First-principles data

With HSE06+D3(BJ), we obtain for a 2D form of Ta2CSb2 (R-3m) (1 ML) (remark: doubtful: it includes the strain energy of another functional's geometry) a heat of formation of -0.28 eV/atom.
Calculations on a neutral Au-on-Ca antisite in CaLaAuSn (F-43m) (32-atom cell, from the pure elements) with SevenNet-0 (machine-learned potential) yield a defect formation enthalpy ΔH_f of 1.06 eV.
With mBEEF, we obtain for a Ti3Cu2Ga(110) slab (P4/mmm) (7.9 Å thick film) (remark: doubtful: it includes the strain energy of another functional's geometry) a specific surface energy of 1.76 J m⁻².
Calculations on Cd2Mg3ZnO6 (Cm) with MACE-MPA-0 (machine-learned potential) yield a bulk modulus B of 100 GPa.
Calculations on Zr3Pd4Sb2As2 (I-42m) with GGA-PBEsol yield a hole effective mass (harmonic mean over directions) of 0.504 m_e.
Calculations on a CaCo4Sn6(001) slab (I-42m) (13.9 Å thick film) with mBEEF yield a calculated band gap of 0.00 eV.
Calculations on a Pd2In3(100) slab (P4/mbm) (7.3 Å thick film) with r²SCAN yield a density of states N(E) averaged over approximately E_F ± 0.2 eV of 0.484 states/eV per atom.
With LDA, we obtain for an In5Sn(10-10) slab (R32) (4.9 Å thick film) (remark: doubtful) a density of states N(E) averaged over approximately E_F ± 0.2 eV of 0.418 states/eV per atom.